Calculated properties

- Ga2 La1 Sc1 (space group Fm-3m): DFT-PBEsol DOS within ~0.4 eV of E_F 0.571 states/eV per atom
- FePtPdCu (space group I-4m2), Ag substituting for Pd, 1 in 8: r2SCAN+rVV10 DOS within ~0.4 eV of E_F 0.415 states/eV per atom, spin polarisation near the Fermi level -41.99 %, net μ_spin per cell 31.62 Bohr magnetons, maximum site-projected spin moment 3.465 Bohr magnetons